Crystal  Space group  Case  measured  Method  Remark  Result
IrCo5Ag2  Amm2, No. 38  -  -  DFT-PBEsol  -  net magnetic moment 1.22 μB/atom
ZnSc2O  R-3m, No. 166  -  -  DFT-PBEsol  -  formation energy -1.64 eV/atom
B2 PuSe  -  -  -  SevenNet-l3i5 (machine-learned potential)  without LO-TO splitting  highest zone-center phonon frequency 102 cm-1
AsCl5  C2/m  -  -  TASK  -  calculated smallest direct gap 1.894 eV
AgCu2Al  Pm, No. 6  under uniaxial strain of +2.4% in the [010] direction, other dimensions fixed  -  DFT-r2SCAN  doubtful  energy relative to the unstrained cell 4.234 meV/atom
BaPb2Te3  P-3m1, No. 164  -  -  GW (G₀W₀@HSE06)  -  calculated smallest direct gap 1.975 eV; median energy of the optical transitions 3.593 eV
Mn3NiAl4  Pmmm, No. 47  -  -  DFT-PBEsol  -  density of states within about 0.4 eV of the Fermi level 0.797 states/eV per atom; spin polarisation near the Fermi level -59.09 %; largest spin moment on one atom 1.958 μB
ScC2  C2/c  -  -  DFT-PBEsol  -  volume 11.2 Å³/atom
TlPtAsO6  P312, No. 149  -  -  MACE-MPA-0 (machine-learned potential)  -  lowest optical phonon at the zone centre (negative if imaginary) 82.73 cm⁻¹
AgIn5  I4/mcm, No. 140  -  -  DFT-r2SCAN  -  volume 24.9 Å³/atom
CsUZrTe5  Pmma  +2.25% shear strain between [001] and [010]  -  DFT-HSE06  doubtful  net magnetic moment 0.23 μB/atom
BaCd3O4  Cmmm, No. 65  -  -  mBEEF  -  formation energy -1.50 eV/atom
ordered Cd0.8Zn0.2Se  I-4, No. 82  -3.6% (001) biaxial strain, out-of-plane dimension fixed  -  DFT-HSE06  -  mean electron effective mass 0.12 m_e
ordered In2Se0.5S0.5  Amm2, No. 38  +1.5% isotropic strain within the (001) plane  -  DFT-r2SCAN  -  volume 26.3 Å³/atom
ordered ZnS0.5Se0.5  Cm, No. 8  uniaxial [100] strain of +0.5%  -  DFT-r2SCAN  -  volume 21.2 Å³/atom
FeCo5Cd2  I4/mmm, No. 139  -  -  MACE-MPA-0 (machine-learned potential)  -  lowest optical phonon at the zone centre (negative if imaginary) 90.58 cm⁻¹
Fe2Co2Al  R-3m, No. 166  -  -  DFT-PBEsol  -  lowest optical phonon at the zone centre (negative if imaginary) 216.8 cm⁻¹
W6Ni7  R-3m, No. 166  +1% isotropic strain within the (0001) plane  -  PET-OMat-S (machine-learned potential)  -  energy relative to the unstrained cell 3.712 meV/atom; mean in-plane stress, positive in tension 4.498 GPa
ordered In0.75Ga0.25Se  R3m, No. 160  -  -  DFT (LDA)  -  calculated smallest direct gap 0.324 eV
Ta2Mo5  R-3m, No. 166  +2% isotropic strain within the (10-10) plane  -  DFT-r2SCAN  -  lattice constant a 4.471 Å; lattice constant c 19.81 Å; density 12.00 g/cm³; mean distance to the nearest neighbour 2.702 Å; shortest distance from Ta to its first shell of neighbours 2.719 Å; longest distance from Ta to its first shell of neighbours 3.221 Å
LuPt2Al2  P4/nmm, No. 129  uniaxial [110] strain of +2%  -  LAK  -  density of states within about 0.2 eV of the Fermi level 0.442 states/eV per atom
Hf2MnCo3  R-3m  -  -  DFT-r2SCAN  -  net magnetic moment 0.91 μB/atom
B1 BaS  -  +1.6% isotropic strain within the (111) plane  unstrained BaS (NaCl structure, Fm-3m): smallest direct gap 3.94 eV (2 K, at X)  QSGW  -  calculated smallest direct gap 4.278 eV
TaWCo3Ni3  Amm2, No. 38  -  -  optB88-vdW  -  calculated band gap 0.00 eV